Within r²SCAN+U, BaSr₃NiO₅ [R3m] is found to have a volume per atom of 16 Å^3/atom.
Within HSE06, Rb₃NaW₂O₈ [P-3m1] is found to have a volume per atom of 19 Å^3/atom.
CoCrO(PO4) [C2/c] was studied in r²SCAN+U, where its volume per atom equals 11 Å^3/atom.
Within PBE, BaPtF₆ [R-3] is found to have a volume per atom of 15 Å^3/atom.
AgCN [R3m] was studied in r²SCAN+rVV10, where its volume per atom equals 17 Å^3/atom.
Within r2SCAN, Pd3Tl2TeS [R3m] is found to have a volume per atom of 22 Å^3/atom.
V2As [Pmmn] was studied in r2SCAN, where its volume per atom equals 14 Å^3/atom.
Within r²SCAN+rVV10, Mg(SO3F)2·2H2O [P21/c] is found to have a volume per atom of 11 Å^3/atom.
Within r²SCAN+rVV10, Ag₂Te₄IBr [P1] is found to have a volume per atom of 33 Å^3/atom.
K₂Ra₂V₃F₁₂ [P3m1] was studied in r²SCAN+U, where its volume per atom equals 15 Å^3/atom.
Within HSE06+D3, CNBr [Pmmn] is found to have a volume per atom of 22 Å^3/atom.
TiZnSb [P4/nmm] was studied in PBE, where its volume per atom equals 20 Å^3/atom.